Calculated properties

With LAK ΔSCF on r2SCAN geometries, we obtain for an O atom (neighbours Ga at 1.90 Å (which has 4 O), In at 2.09 Å (5 O), In at 2.29 Å (6 O), In at 2.29 Å (4 O); 2.69 Å from the defect) at an O vacancy (charge 0; the missing O was bonded to 3 In; nearest metals In at 2.0 Å, In at 2.1 Å, In at 2.3 Å, In at 2.9 Å and Zn at 3.2 Å) in non-crystalline In–Ga–Zn oxide with [In]:[Ga]:[Zn] = 10:1:1 (remark: not checked against measurements; a learned potential made the glass; it may ionize in a larger cell) a core-level O 1s binding-energy shift (relative to its element's mean in the defect-free film) of 0.51 eV.
With HSE06 ΔSCF on r2SCAN geometries, we obtain for an oxygen–arsenic defect pair (Oᵢ–As_Si) in 4H-silicon carbide (P6₃mc, No. 186) (4H polytype, charge +1, on the Si site with 4 C at 1.88 to 1.89 Å and the C site with 4 Si at 1.88 to 1.90 Å, atom: O with 1 C at 1.38 Å and 2 Si at 1.60 to 2.05 Å, part of the defect) (remark: such values missed their lab check) a core-level O 1s binding-energy shift (relative to O on C's site at charge +2) of -1.66 eV.
With r2SCAN ΔSCF on r2SCAN+rVV10 geometries, we obtain for an O atom (bonded to H and C) of intact adsorbed acetic acid on bare Co(0001) (coverage 1.19 per nm²) (remark: not checked against measurements) a core-level O 1s binding-energy shift (relative to O bonded to H and C in gaseous AcOH, after adding the adsorbate-free surface's work function) of -1.44 eV, an initial-state part of the O 1s shift (relative to O bonded to H and C in gaseous AcOH, after adding the adsorbate-free surface's work function) of 1.94 eV and a final-state (screening) part of the O 1s shift (relative to O bonded to H and C in gaseous AcOH, after adding the adsorbate-free surface's work function) of -3.38 eV.
With HSE06 ΔSCF on r2SCAN geometries, we obtain for an O atom (neighbours Ga at 1.82 Å (which has 3 O), Ga at 1.95 Å (5 O), In at 2.12 Å (5 O); 2.63 Å from the defect) at an O vacancy holding two H (charge 0; as two H on metals; the missing O was bonded to 2 Ga and 1 Zn; nearest metals Zn at 1.8 Å, Ga at 2.0 Å, Ga at 2.2 Å, In at 3.6 Å and Zn at 3.7 Å) in amorphous InGaZnO₄ cooled from the melt at 270 K/ps (remark: not checked against measurements; a learned potential made the glass; includes a lasting rearrangement of the glass) a core-level O 1s binding-energy shift (relative to its element's mean in the defect-free film) of 0.06 eV.
Calculations on an O atom (bonded to 1 H at 0.97 Å, 1 Ti at 2.00 Å and 1 Hf at 2.39 Å; bonded to the added H; 2.1 Å into the amorphous HfO2 from the electrode's outer plane) at interstitial H (2.4 Å into the amorphous HfO2 from the electrode's outer plane) in a stack of amorphous HfO₂ film with TiN(001) top and bottom electrodes and 5.2 × 10¹⁴ cm⁻² of extra oxygen with LAK ΔSCF on r2SCAN geometries (remark: atoms' shifts narrowly missed their lab check; one small model of the interface; the stack has a lower, rebuilt form; the shift's zero is unsure by a few tenths of an eV) yield a core-level O 1s binding-energy shift (relative to the mean line 3 to 5.5 Å from the metal in the amorphous HfO2 without the defect) of 1.29 eV.
Calculations on an O atom (bonded to 3 Hf at 2.03 to 2.10 Å; 6.3 Å into the amorphous HfO2 from the interface) in a stack of amorphous HfO₂ film on a monolayer of MoS₂ with PBEsol ΔSCF on HSE06+D3(BJ) geometries (remark: atoms' shifts narrowly missed their lab check; one small model of the interface) yield a core-level O 1s binding-energy shift (relative to the mean line inside the amorphous HfO2) of 0.00 eV, an initial-state part of the O 1s shift (relative to the mean line inside the amorphous HfO2) of -0.05 eV and a final-state (screening) part of the O 1s shift (relative to the mean line inside the amorphous HfO2) of 0.05 eV.
Calculations on an O atom (of a hydroxyl; neighbours In at 2.10 Å (which has 5 O), In at 2.17 Å (5 O), In at 2.27 Å (6 O); H at 0.997 Å; 1.0 Å from the defect) at interstitial H (charge +1; as a hydroxyl; nearest metals In at 2.4 Å, In at 2.5 Å, Ga at 2.6 Å, In at 2.8 Å and In at 3.0 Å) in non-crystalline In–Ga–Zn oxide with [In]:[Ga]:[Zn] = 2:1:1 with HSE06 ΔSCF on r2SCAN geometries (remark: a learned potential made the glass; without the cell's charged background, about 0.2 eV higher per unit of positive charge) yield a core-level O 1s binding-energy shift (relative to its element's mean in the defect-free film) of 1.84 eV.
Calculations on an O atom (bonded to 4 Hf at 2.07 to 2.42 Å; 4.0 Å from the defect's centre; 2.9 Å into the amorphous HfO2 from the interface) at a Si dangling bond (backed by three Si) with Sb in place of the Si (charge 0; 0.3 Å into the Si from the interface) in a stack of HfO₂/Si(001) stack with PBEsol ΔSCF on HSE06 geometries (remark: atoms' shifts narrowly missed their lab check; one small model of the interface) yield a core-level O 1s binding-energy shift (relative to the same atom without the defect) of -0.06 eV, an initial-state part of the O 1s shift (relative to the same atom without the defect) of -0.03 eV and a final-state (screening) part of the O 1s shift (relative to the same atom without the defect) of -0.03 eV.
With HSE06 ΔSCF on HSE06+D3(BJ) geometries, we obtain for an O atom (bonded to 2 Hf at 1.93 to 1.96 Å with an angle of 111°; 1.8 Å into the amorphous HfO2 from the interface) in a stack of amorphous HfO2 on monolayer WSe2 (remark: atoms' shifts narrowly missed their lab check; one small model of the interface) a core-level O 1s binding-energy shift (relative to the mean line inside the amorphous HfO2) of -0.91 eV.
Calculations on an O atom (in O2; bonded to O, and to Si of the surface) of reacted O3 (split into O (on Si) and O2 (on N and Si)) on bare β-Si3N4(0001) (coverage 0.67 per nm²) with r2SCAN ΔSCF on r2SCAN+rVV10 geometries (remark: not checked against measurements; the surface is metastable, as it has a lower form; other products may be lower; less sure, as electrons probably drifted into a level that the hole pulls down) yield a core-level O 1s binding-energy shift (relative to O bonded to 2 O in gaseous O3) of -10.92 eV and a final-state (screening) part of the O 1s shift (relative to O bonded to 2 O in gaseous O3) of -3.91 eV.
Calculations on an O atom (neighbours Ga at 1.83 Å (which has 4 O), Zn at 1.86 Å (4 O), In at 2.08 Å (5 O); 3.05 Å from the defect) at an O vacancy holding one H (charge +1; as H on metal; the missing O was bonded to 2 In, 1 Ga and 1 Zn; nearest metals In at 2.0 Å, In at 2.2 Å, Ga at 2.3 Å, Zn at 2.9 Å and Ga at 3.3 Å) in non-crystalline In–Ga–Zn oxide with [In]:[Ga]:[Zn] = 3:1:2 with LAK ΔSCF on r2SCAN geometries (remark: not checked against measurements; a learned potential made the glass; without the cell's charged background, about 0.2 eV higher per unit of positive charge) yield a core-level O 1s binding-energy shift (relative to its element's mean in the defect-free film) of 0.20 eV.
With r2SCAN ΔSCF, we obtain for a silver interstitial defect (Agᵢ) in quartz (silica) (P3₂21, No. 154) (charge +1, atom: O with 2 Si at 1.65 Å and 1 Ag at 2.23 Å, 2.2 Å from the defect) (remark: such values missed their lab check) a core-level O 1s binding-energy shift (relative to the perfect crystal) of 1.31 eV, an initial-state part of the O 1s shift (relative to the perfect crystal) of 1.69 eV and a final-state (screening) part of the O 1s shift (relative to the perfect crystal) of -0.38 eV.